Computed values

crystal, space group, theory, result
ordered Sn0.5Si0.5O2, "Cmmm, orthorhombic", DFT (PBEsol), formation energy per atom -2.13 eV per atom
W2TiS2Se2Te2, P3m1, rev-vdW-DF2, density of electronic states g(E) within roughly 0.2 eV on either side of the Fermi level 0.450 states/eV per atom; DOS spin polarization near E_F 23.70 %; maximum local spin moment 0.213 μB